Simulation summary

With GGA-PBE, we obtain for Cd2Hg2S2TeSe (Pm, monoclinic) (+0.8% uniaxial deformation along [001]) a strain energy per atom of 0.213 meV atom⁻¹ and a uniaxial stress (tension positive) of 0.329 GPa.
Calculations on α-bismuth selenide ((0001) in-plane biaxial strain of +1.6%) with PBE+D3(BJ) yield a strain energy per atom of 3.577 meV atom⁻¹ and an average of the two in-plane principal stresses (tension taken as positive) of 1.260 GPa.
With SevenNet-0 (machine-learned potential), we obtain for a two-dimensional crystal of thallium iodide (biaxial in-plane strain ε = +0.5%) a strain energy per atom of 0.216 meV atom⁻¹ and an avg. in-plane σ2D (tension > 0) of 0.106 N/m.
With GGA-PBE, we obtain for hexagonal barium titanate (P6_3/mmc, hexagonal) (-1% uniaxial deformation along [1-100]) a strain energy per atom of 0.938 meV atom⁻¹ and a uniaxial stress (tension positive) of -2.183 GPa.
Calculations on alpha-Zr2N2S (biaxially strained by +2.4% in the (11-20) plane, cell otherwise fixed) with PET-OMat-S+D3(BJ) (machine-learned potential) yield a strain energy per atom of 17.84 meV atom⁻¹ and an average of the two in-plane principal stresses (tension taken as positive) of 7.880 GPa.
Calculations on HfZrCl8 (P-1, triclinic) ((100) in-plane biaxial strain of -1.2%) with PET-MAD-S 1.6+D3(BJ) (machine-learned potential) yield a strain energy per atom of 0.514 meV atom⁻¹ and an average of the two in-plane principal stresses (tension taken as positive) of -0.258 GPa.
With r²SCAN, we obtain for In2AsP (P3m1) (+2% biaxial strain in the (0001) plane) a strain energy per atom of 8.733 meV atom⁻¹ and an average of the two in-plane principal stresses (tension taken as positive) of 2.530 GPa.
Calculations on Na2TaNbO6 (R3, rhombohedral) ((0001) in-plane biaxial strain of +1%) with GGA-PBEsol yield a strain energy per atom of 1.640 meV atom⁻¹ and an average of the two in-plane principal stresses (tension taken as positive) of 2.469 GPa.
With GGA-PBEsol, we obtain for Ge2Sb2S5 (Cm) (-1% biaxial strain in the (001) plane) a strain energy per atom of 2.079 meV atom⁻¹ and an average of the two in-plane principal stresses (tension taken as positive) of -1.339 GPa.
Calculations on TiSn2S3Se3 (P3m1, trigonal) (uniaxial ε_[1-100] = -2.4%, ε⊥ = 0) with PBE+D3(BJ) (remark: doubtful: the cells may differ in a second way, such as a distortion that only some of them made, so their differences needn't come from the stated change) yield a strain energy per atom of 4.987 meV atom⁻¹.
With rev-vdW-DF2, we obtain for PbZnBiCl (P-6m2, hexagonal) ((0001) in-plane biaxial strain of +2%) (remark: doubtful) a strain energy per atom of 4.285 meV atom⁻¹.
Calculations on BaHgPb (C2/m, monoclinic) ((001) in-plane biaxial strain of +1.5%) with SevenNet-0 (machine-learned potential) yield a strain energy per atom of 1.741 meV atom⁻¹ and an average of the two in-plane principal stresses (tension taken as positive) of 0.512 GPa.
With GGA-PBE, we obtain for Ba2TiSnO6 (P4/mmm, tetragonal) ((001) in-plane biaxial strain of +1%) a strain energy per atom of 2.203 meV atom⁻¹ and an average of the two in-plane principal stresses (tension taken as positive) of 2.720 GPa.
Calculations on In4PSb3 (Cm, monoclinic) ((010) in-plane biaxial strain of +1.6%) with PET-OMAD-S+D3(BJ) (machine-learned potential) yield a strain energy per atom of 4.268 meV atom⁻¹ and an average of the two in-plane principal stresses (tension taken as positive) of 1.385 GPa.
Calculations on MgCd2HgTe4 (Pm, monoclinic) (shear strain of +1.12% between the [010] and [100] directions) with PET-OMat-S (machine-learned potential) yield a strain energy per atom of 0.229 meV atom⁻¹ and a stress in shear of 0.172 GPa.
Calculations on a two-dimensional crystal of CdZnCl4 (biaxial in-plane strain ε = +3.6%) with GGA-PBE yield a strain energy per atom of 12.74 meV atom⁻¹ and an avg. in-plane σ2D (tension > 0) of 1.473 N/m.
Calculations on gadolinium cuprate (I4/mmm, tetragonal) ((001) in-plane biaxial strain of -1.5%) with MACE-MPA-0 (machine-learned potential) yield a strain energy per atom of 7.080 meV atom⁻¹ and an average of the two in-plane principal stresses (tension taken as positive) of -5.933 GPa.
With GGA-PBEsol, we obtain for PbSnSSe (Pmm2, orthorhombic) (-4.5% uniaxial deformation along [001]) a strain energy per atom of 7.894 meV atom⁻¹ and a uniaxial stress (tension positive) of -2.068 GPa.
With GGA-PBEsol, we obtain for YScInN3 (P3m1, trigonal) ((11-20) in-plane biaxial strain of -0.8%) a strain energy per atom of 2.216 meV atom⁻¹ and an average of the two in-plane principal stresses (tension taken as positive) of -3.187 GPa.
With r²SCAN, we obtain for SnSi3C4 (P-43m, cubic) (uniaxial ε_[111] = -3.6%, ε⊥ = 0) a strain energy per atom of 23.65 meV atom⁻¹ and a uniaxial stress (tension positive) of -18.43 GPa.
With GGA-PBE, we obtain for Ba2SI2 (Ibam) (+1.5% uniaxial strain along [010]) a strain energy per atom of 0.782 meV atom⁻¹ and a uniaxial stress (tension positive) of 0.363 GPa.
Calculations on β-silicon nitride ((11-20) in-plane biaxial strain of +1.5%) with MACE-MPA-0 (machine-learned potential) yield a strain energy per atom of 6.802 meV atom⁻¹ and an average of the two in-plane principal stresses (tension taken as positive) of 6.723 GPa.
Calculations on LiSbS2 (R-3m) (-1% uniaxial strain along [11-20]) with PET-OMat-S+D3(BJ) (machine-learned potential) yield a strain energy per atom of 0.502 meV atom⁻¹ and a uniaxial stress (tension positive) of -0.810 GPa.
Calculations on AgCuAl2 (P-6m2, hexagonal) ((0001) in-plane biaxial strain of -1.5%) with EAM (force field) (remark: doubtful: it relaxed to a cell whose proportions differ from the given one's by over 8%) yield a strain energy per atom of 4.421 meV atom⁻¹ and an average of the two in-plane principal stresses (tension taken as positive) of -3.086 GPa.
Calculations on Si6C5Ge (Cm, monoclinic) (biaxially strained by +1% in the (001) plane, cell otherwise fixed) with PET-OMAD-S (machine-learned potential) yield a strain energy per atom of 3.368 meV atom⁻¹ and an average of the two in-plane principal stresses (tension taken as positive) of 4.456 GPa.
Calculations on InGaPSb (R3m) (+1.5% biaxial strain in the (0001) plane, other dimensions held) with GGA-PBEsol yield a strain energy per atom of 5.029 meV atom⁻¹ and an average of the two in-plane principal stresses (tension taken as positive) of 2.013 GPa.
Calculations on beta′-AgZn (biaxially strained by -2.25% in the (001) plane, cell otherwise fixed) with LAK (remark: doubtful) yield a strain energy per atom of 10.82 meV atom⁻¹.
With GGA-PBE, we obtain for TaNbO5 (Pmc2_1, orthorhombic) (uniaxial ε_[010] = +1.5%, ε⊥ = 0) a strain energy per atom of 0.369 meV atom⁻¹ and a uniaxial stress (tension positive) of 0.727 GPa.
With DFT-LDA, we obtain for wurtzite beryllium oxide ((0001) in-plane biaxial strain of +1%) a strain energy per atom of 2.278 meV atom⁻¹ and an average of the two in-plane principal stresses (tension taken as positive) of 5.404 GPa.
With PET-OMat-S (machine-learned potential), we obtain for ScAg2 (I4/mmm, tetragonal) (+1.5% uniaxial deformation along [110]) a strain energy per atom of 1.673 meV atom⁻¹ and a uniaxial stress (tension positive) of 1.909 GPa.
With PET-OMAD-S (machine-learned potential), we obtain for AgCu5Sn2 (Pmm2) (-0.8% biaxial strain in the (001) plane) a strain energy per atom of 0.744 meV atom⁻¹ and an average of the two in-plane principal stresses (tension taken as positive) of -1.024 GPa.
With GFN1-xTB (tight binding), we obtain for Al3InP4 (Amm2, orthorhombic) (+2.25% uniaxial deformation along [100]) a strain energy per atom of 2.990 meV atom⁻¹ and a uniaxial stress (tension positive) of 1.840 GPa.